With DD-PBE0 on HSE06 geometries, we obtain for Ta on Zr's site next to Y on Zr's site in monoclinic ZrO2 (P21/c) (charge -1, spin 1/2, about C1 symmetry, nucleus: Zr with 7 O at 2.01 to 2.31 Å, 3.93 Å from the atom with the most spin) (remark: hardly checked against measurements for such a metal; the isotropic part lacks core polarization) a ⁹¹Zr anisotropic hyperfine coupling constant b (A∥ = a + 2b) of 1.01 MHz.
With r²SCAN on HSE06 geometries, we obtain for La on Hf's site next to Sc on Hf's site in HfZrO4 (Pc) (polar orthorhombic phase, Hf and Zr in alternate (001) planes, charge -1, spin 1/2, about C1 symmetry, nucleus: Zr with 7 O at 2.03 to 2.30 Å, 3.96 Å from the atom with the most spin) (remark: this charge is never the stable one; the isotropic part lacks core polarization; in a test radical the isotropic part was over 25% off the all-electron value) a ⁹¹Zr anisotropic hyperfine coupling constant b (A∥ = a + 2b) of -5.73 MHz.